DFT results

crystal & space group & case & functional & remark & result \\
\hline
monoclinic HfO$_2$ & P2$_1$/c & iridium at an interstitial site (Ir$_\text{i}$), spin state with total moment 0 μB for defect charge +1 and 1 μB for defect charge 0 & HSE06 & one charge is never the lowest (negative U); the host also self-traps holes; such energies were too low in their lab check & vertical transition energy for radiative hole capture, initial charge state 0 3.02 eV \\
wurtzite GaN & P6$_3$mc & gallium-on-nitrogen antisite defect (GaN), total magnetic moment 1 μB for q = +3 and 2 μB for q = +2, metastable configuration at q = +2 & DD-r2SCAN & one charge is never the lowest (negative U); such values missed their lab check & vertical transition energy for radiative electron capture, initial charge state +3 1.03 eV; E$_{opt}$ (vertical), electron photoionization to the conduction band from charge +2 3.37 eV; vertical transition energy for radiative hole capture, initial charge state +2 0.32 eV; vertical valence-band-to-defect transition energy, initial charge +3 2.66 eV \\